Q: What does r²SCAN+rVV10 give for triclinic La₆OsCl₁₀ in P1̄?
A: The average net Bader charge per La atom is 1.71 e, the average net Bader charge per Os atom is -2.46 e and the average net Bader charge per Cl atom is -0.78 e.

Q: What does r²SCAN give for orthorhombic CaGdGa₃O₇ in Cmm2?
A: The average net Bader charge per Ca atom is 1.66 e, the average net Bader charge per Gd atom is 2.24 e, the average net Bader charge per Ga atom is 1.88 e and the average net Bader charge per O atom is -1.36 e.

Q: What does r²SCAN+U give for monoclinic Sn₃MoF₉ in Cc?
A: The average net Bader charge per Sn atom is 1.60 e, the average net Bader charge per Mo atom is 2.19 e and the average net Bader charge per F atom is -0.78 e.

Q: What does r²SCAN+rVV10 give for tetragonal C₉H₂₀Br₅N in I4̄?
A: The average net Bader charge per C atom is 0.09 e, the average net Bader charge per H atom is 0.05 e, the average net Bader charge per N atom is -1.00 e and the average net Bader charge per Br atom is -0.14 e.

Q: What does r²SCAN give for hexagonal CeNi₅Sn in P6₃/mmc?
A: The average net Bader charge per Ce atom is 1.41 e, the average net Bader charge per Ni atom is -0.32 e and the average net Bader charge per Sn atom is 0.20 e.

Q: What does r²SCAN+rVV10 give for monoclinic Cs₃KTh₂S₆ in C2/m?
A: The average net Bader charge per Cs atom is 0.79 e, the average net Bader charge per K atom is 0.80 e, the average net Bader charge per Th atom is 2.36 e and the average net Bader charge per S atom is -1.32 e.

Q: What does r²SCAN give for tetragonal HfTaSi₂As₂ in P4mm?
A: The average net Bader charge per Hf atom is 1.62 e, the average net Bader charge per Ta atom is 1.30 e, the average net Bader charge per Si atom is -0.53 e and the average net Bader charge per As atom is -0.94 e.

Task: estimate the r²SCAN result for tetragonal AgAu₂Zn₅ in I4/mmm.
Answer: average net Bader charge per Ag atom -0.28 e, average net Bader charge per Au atom -0.73 e and average net Bader charge per Zn atom 0.35 e

Q: What does r²SCAN give for orthorhombic CaMgNi₂In₄ in Amm2?
A: The average net Bader charge per Ca atom is 1.34 e, the average net Bader charge per Mg atom is 1.52 e, the average net Bader charge per Ni atom is -0.91 e and the average net Bader charge per In atom is -0.26 e.

Q: What does r²SCAN give for cubic LaScAgZn in F4̄3m?
A: The average net Bader charge per La atom is 1.27 e, the average net Bader charge per Sc atom is 1.40 e, the average net Bader charge per Ag atom is -1.44 e and the average net Bader charge per Zn atom is -1.24 e.

Task: estimate the r²SCAN result for monoclinic TlBa₂NpO₆ in C2/m.
Answer: average net Bader charge per Tl atom 0.76 e, average net Bader charge per Ba atom 1.62 e, average net Bader charge per Np atom 2.86 e and average net Bader charge per O atom -1.14 e

Q: What does r²SCAN give for orthorhombic Ra₂Sc₂O₅ in Pbam?
A: The average net Bader charge per Ra atom is 1.56 e, the average net Bader charge per Sc atom is 2.01 e and the average net Bader charge per O atom is -1.43 e.

Task: estimate the r²SCAN result for orthorhombic AuZn₂ in Pnma.
Answer: average net Bader charge per Au atom -0.86 e and average net Bader charge per Zn atom 0.43 e

Task: estimate the r²SCAN+rVV10 result for monoclinic TcBr₃Cl in Cc.
Answer: average net Bader charge per Tc atom 1.44 e, average net Bader charge per Br atom -0.34 e and average net Bader charge per Cl atom -0.42 e

Q: What does r²SCAN give for V3W in Fm-3m?
A: The average net Bader charge per V atom is 0.49 e and the average net Bader charge per W atom is -1.48 e.

Task: estimate the r²SCAN result for orthorhombic Ca₃Ir₆P₅ in Pmmn.
Answer: average net Bader charge per Ca atom 1.39 e, average net Bader charge per Ir atom -0.51 e and average net Bader charge per P atom -0.22 e

Task: estimate the r²SCAN+rVV10 result for triclinic C₂₂H₁₈CoN₂O₁₀ in P1̄.
Answer: average net Bader charge per N atom -1.33 e, average net Bader charge per H atom 0.28 e, average net Bader charge per Co atom 1.45 e, average net Bader charge per C atom 0.40 e and average net Bader charge per O atom -1.26 e

Task: estimate the r²SCAN result for VNi2PdPt in P21/m.
Answer: average net Bader charge per V atom 1.27 e, average net Bader charge per Ni atom -0.04 e, average net Bader charge per Pd atom -0.28 e and average net Bader charge per Pt atom -0.91 e

Q: What does r²SCAN give for LaMgIrSi2 in I-4m2?
A: The average net Bader charge per La atom is 1.48 e, the average net Bader charge per Mg atom is 1.59 e, the average net Bader charge per Ir atom is -1.65 e and the average net Bader charge per Si atom is -0.71 e.

Q: What does r²SCAN give for La3Mg2Pd4 in C2/m?
A: The average net Bader charge per La atom is 1.36 e, the average net Bader charge per Mg atom is 1.36 e and the average net Bader charge per Pd atom is -1.70 e.

Task: estimate the r²SCAN+rVV10 result for monoclinic C₁₄H₁₄BrNO₅ in P2₁.
Answer: average net Bader charge per C atom 0.22 e, average net Bader charge per H atom 0.08 e, average net Bader charge per O atom -0.91 e, average net Bader charge per N atom 0.44 e and average net Bader charge per Br atom -0.11 e

Task: estimate the r²SCAN result for orthorhombic SrRh₂Ga₂ in Fddd.
Answer: average net Bader charge per Sr atom 1.44 e, average net Bader charge per Rh atom -0.93 e and average net Bader charge per Ga atom 0.21 e

Q: What does r²SCAN give for orthorhombic ScHf₂Ag in Pmma?
A: The average net Bader charge per Sc atom is 1.42 e, the average net Bader charge per Hf atom is -0.02 e and the average net Bader charge per Ag atom is -1.37 e.

Task: estimate the r²SCAN result for orthorhombic Pb₂NiPaS₅ in Cmc2₁.
Answer: average net Bader charge per Pb atom 1.12 e, average net Bader charge per Ni atom 0.54 e, average net Bader charge per Pa atom 2.27 e and average net Bader charge per S atom -1.01 e